DFT results

Calculations on Ba2La2NiTe2O12 (R-3) with BEEF-vdW yield a calculated widest gap near the Fermi level of 1.311 eV and a calculated gap between filled and empty levels of 1.311 eV.

With SevenNet-l3i5 (machine-learned potential), we obtain for the Sn(Sb) defect (next to 1 Al and 3 In) in InAlPSb (P3m1, #156) (1 out of 18) a substitution energy of 0.33 eV.

Calculations on the Ba(In)× defect (site 1 of 3) in BaAg₆In₆ (C2/m, #12) (cell size N_atoms = 26) with PBEsol yield a density of states within about 0.4 eV of the Fermi level of 0.362 states/eV per atom.

Calculations on the (010) surface plane of LiSbS (P2₁/m, #11) (film 6.5 angstroms in thickness) with HISS+SOC (remark: doubtful: it includes the strain energy of another functional's geometry) yield a surface energy of 0.55 J/m².

Calculations on a neutral Se vacancy in Pb4S3Se (Cmmm) (32-atom cell, from the pure elements) with r²SCAN yield a formation energy of 2.50 eV.

Calculations on the Mn(Fe) defect in Sr₃RuFe₂O₉ (P3̄m1, #164) (1 out of 6) with PBEsol+DMFT yield a largest lasting moment of a d shell in the paramagnet of 4.214 μB and a largest instantaneous moment of a d shell of 4.312 μB.

With r²SCAN, we obtain for the V(S)× defect (site 2 of 3) in a sheet of ZnPS₃ (cell size N_atoms = 30) (remark: doubtful) an ionization energy of 6.67 eV.

With HSEsol, we obtain for the Al(Ga) defect in BaRh₂GaAs (I4mm, #107) (1 out of 5) a density of states within about 0.4 eV of the Fermi level of 0.235 states/eV per atom.